Simulation summary

1. Au cluster with 6 atoms on a free-standing MoS2 single layer containing V_S at one in 16 top S sites, most stable structure located, not reacted with the substrate: r2SCAN+rVV10 (remark: this method missed its lab check) energy per atom relative to the bulk metal 1.10 eV, average binding energy per atom of the supported cluster, free-atom reference (positive = bound) 2.72 eV
2. Ru3 cluster adsorbed on the bare TiN(111) surface with Ti termination, most stable structure located, not reacted with the substrate: r2SCAN+rVV10 (remark: this method missed its lab check; the slab's magnetism may be an artefact) energy per atom relative to the bulk metal 0.28 eV, average binding energy per atom of the supported cluster, free-atom reference (positive = bound) 6.39 eV
3. W3 adsorbed on NH2-terminated α-cristobalite SiO2(101) with 4.9 groups per nm², most stable structure located, not reacted with the substrate: rev-vdW-DF2 (remark: the same calculation in r2SCAN+rVV10 missed its lab check; rests on an intact structure that is metastable against reacting with the surface; the surface is metastable, as it has a lower form) energy per atom relative to the bulk metal 4.37 eV, average binding energy per atom of the supported cluster, free-atom reference (positive = bound) 4.37 eV
4. 6-atom Co cluster on the Ag(111) surface, most stable structure located, not reacted with the substrate: r2SCAN+rVV10 (remark: this method missed its lab check; the reference is hcp Co, though this method puts fcc lower) energy per atom relative to the bulk metal 1.52 eV
5. 5-atom cobalt nucleus on the clean RuO2(110) surface, most stable structure located, not reacted with the substrate: r2SCAN+rVV10 (remark: this method missed its lab check; the slab's magnetism may be an artefact; the reference is hcp Co, though this method puts fcc lower) energy per atom relative to the bulk metal 0.74 eV
6. 5-atom rhodium nucleus on the clean monoclinic HfO2(-111) surface, most stable structure located, not reacted with the substrate: rev-vdW-DF2 (remark: the same calculation in r2SCAN+rVV10 missed its lab check) energy per atom relative to the bulk metal 1.92 eV, average binding energy per atom of the supported cluster, free-atom reference (positive = bound) 4.20 eV, splitting energy into 3-atom + 2-atom adsorbed clusters 2.73 eV
7. a 4-atom Ta cluster on bare Si(100), with buckled dimers (p(2×2)), lowest form found, unreacted with the surface: PBEsol (remark: the same calculation in r2SCAN+rVV10 missed its lab check; an atom lies within the surface; the flat form isn't level) energy per atom relative to the bulk metal 1.01 eV, average binding energy per atom of the supported cluster, free-atom reference (positive = bound) 7.92 eV
8. a 6-atom W cluster on monolayer 1T-PtSe2, lowest form found, unreacted with the surface: PBEsol (remark: the same calculation in r2SCAN+rVV10 missed its lab check; a larger cell may hold a lower, longer shape; rests on an intact structure that is metastable against reacting with the surface) energy per atom relative to the bulk metal 2.89 eV, average binding energy per atom of the supported cluster, free-atom reference (positive = bound) 6.25 eV, splitting energy into 4-atom + 2-atom adsorbed clusters 6.44 eV
9. a 3-atom Co cluster on Mo(110), lowest form found, unreacted with the surface: r2SCAN+rVV10 (remark: this method missed its lab check; its magnetic state differs between methods; the reference is hcp Co, though this method puts fcc lower) energy per atom relative to the bulk metal 0.47 eV
10. adsorbed rhenium cluster of 4 atoms on single-layer WSe2, most stable structure located, not reacted with the substrate: rev-vdW-DF2 (remark: the same calculation in r2SCAN+rVV10 missed its lab check) energy per atom relative to the bulk metal 3.97 eV, average binding energy per atom of the supported cluster, free-atom reference (positive = bound) 4.11 eV
11. a 2-atom Pd cluster on hydroxylated α-Al2O3(0001), with 15.3 bridging OH per nm², lowest form found, unreacted with the surface: r2SCAN+rVV10 (remark: this method missed its lab check; this method wrongly makes the bulk metal magnetic) energy per atom relative to the bulk metal 2.90 eV
12. 5-atom Pd cluster on the unpassivated (001) surface of β-Mo2N-type tetragonal W2N, most stable structure located, not reacted with the substrate: RPBE (remark: the same calculation in r2SCAN+rVV10 missed its lab check; this method wrongly makes the bulk metal magnetic; the surface is metastable, as it has a lower form) energy per atom relative to the bulk metal -0.52 eV
13. 5-atom palladium nucleus on the clean GaN(10-10) surface, most stable structure located, not reacted with the substrate: r2SCAN+rVV10 (remark: this method missed its lab check; this method wrongly makes the bulk metal magnetic) energy per atom relative to the bulk metal 0.94 eV
14. 2-atom ruthenium nucleus on the clean InP(110) surface, lowest-energy isomer located, incl. any surface reaction: rev-vdW-DF2 (remark: the same calculation in r2SCAN+rVV10 missed its lab check; may include a change of the surface itself; an atom lies within the surface; it reacts with the surface, and a lower structure may well be missing) energy per atom relative to the bulk metal 1.34 eV, average binding energy per atom of the supported cluster, free-atom reference (positive = bound) 5.82 eV
15. 2-atom Co cluster on the Cu(100) surface, most stable structure located, not reacted with the substrate: r2SCAN+rVV10 (remark: this method missed its lab check; the reference is hcp Co, though this method puts fcc lower) energy per atom relative to the bulk metal 1.27 eV
16. 4-atom ruthenium cluster supported on the bare (10-10) surface of wurtzite ZnO, most stable structure located, not reacted with the substrate: PBEsol (remark: the same calculation in r2SCAN+rVV10 missed its lab check; its magnetic state differs between methods) energy per atom relative to the bulk metal 2.89 eV, average binding energy per atom of the supported cluster, free-atom reference (positive = bound) 4.87 eV
17. adsorbed iridium cluster of 6 atoms on single-layer MoSe2, most stable structure located, not reacted with the substrate: rev-vdW-DF2 (remark: the same calculation in r2SCAN+rVV10 missed its lab check) energy per atom relative to the bulk metal 2.75 eV, average binding energy per atom of the supported cluster, free-atom reference (positive = bound) 4.96 eV, splitting energy into 3-atom + 3-atom adsorbed clusters 4.35 eV
18. a 6-atom Co cluster on Ru(0001), lowest form found, unreacted with the surface: r2SCAN+rVV10 (remark: this method missed its lab check; the reference is hcp Co, though this method puts fcc lower) energy per atom relative to the bulk metal 0.43 eV
19. 4-atom ruthenium nucleus on the clean IrO2(110) surface, most stable structure located, not reacted with the substrate: r2SCAN+rVV10 (remark: this method missed its lab check; the thin slab distorts) energy per atom relative to the bulk metal 1.26 eV, average binding energy per atom of the supported cluster, free-atom reference (positive = bound) 5.41 eV, splitting energy into 2-atom + 2-atom adsorbed clusters 1.36 eV
20. 5-atom ruthenium nucleus on the clean monoclinic ZrO2(-111) surface, most stable structure located, not reacted with the substrate: rev-vdW-DF2 (remark: the same calculation in r2SCAN+rVV10 missed its lab check) energy per atom relative to the bulk metal 2.42 eV, average binding energy per atom of the supported cluster, free-atom reference (positive = bound) 4.74 eV, splitting energy into 3-atom + 2-atom adsorbed clusters 3.49 eV
21. cluster of 6 Co atoms on the clean β-Mo2N(001) surface, most stable structure located, not reacted with the substrate: r2SCAN+rVV10 (remark: this method missed its lab check; the slab's magnetism may be an artefact; a cluster changed between flat and heaped in this method; the flat form isn't level; the reference is hcp Co, though this method puts fcc lower) energy per atom relative to the bulk metal 0.84 eV
22. a 6-atom Cu cluster on bare Ge(100), with buckled dimers (p(2×2)), lowest form found, unreacted with the surface: r2SCAN+rVV10 (remark: this method missed its lab check) energy per atom relative to the bulk metal 0.71 eV, average binding energy per atom of the supported cluster, free-atom reference (positive = bound) 3.42 eV, splitting energy into 4-atom + 2-atom adsorbed clusters 0.13 eV, splitting energy into 3-atom + 3-atom adsorbed clusters 0.54 eV
23. a 4-atom Pd cluster on W(110), lowest form found, unreacted with the surface: r2SCAN+rVV10 (remark: this method missed its lab check; this method wrongly makes the bulk metal magnetic) energy per atom relative to the bulk metal -0.70 eV